bare TiN(100) versus amorphous SiO2 with 4.1 OH per nm², initial uptake of (cyclopentadienyl)tris(dimethylamido)zirconium with no inhibitor, precursor supplied at 10 Pa; transition-state theory on rev-vdW-DF2//r²SCAN+rVV10 (no better than guessing on published processes) (remark: this method missed its lab check on sticking probabilities; first steps on ideal surfaces, not a film's selectivity; one patch of a glass that a learned potential made; the slab has a lower form; this approach missed its lab check on selectivity; uptake on SiO2 may be too high; uptake on TiN(100) may be too high); log10 of the uptake rate on TiN(100) over that on SiO2 (150 °C) 0.0; log10 of the uptake rate on TiN(100) over that on SiO2 (250 °C) -1.2